Computed values

r²SCAN run on initially bare amorphous HfO2 surface with O replaced by 2 Cl (2.5 per nm²), recoil ejection of HfCl4 from the surface, kick along the outward normal to the group HfCl4 as a whole with ligands that it shared with its neighbours, which has 2 Hf-O and 4 Cl-Hf bonds to the surface and whose Hf lies 2.38 Å below the highest atom, 1.19 nm² cell at 0 K (remark: a learned potential made the glass; on a coarse k-mesh that may miss the band edges) finished: theoretical pre-recoil slab bandgap = 4.40 eV
r²SCAN run on hydroxylated anatase TiO2(001), with 4.7 terminal OH per nm², recoil ejection of H from the surface, kick along the outward normal to the H atom, which has 1 H-O bond to the surface and is outermost, 1.28 nm² cell at 0 K (remark: on a coarse k-mesh that may miss the band edges) finished: theoretical pre-recoil slab bandgap = 2.80 eV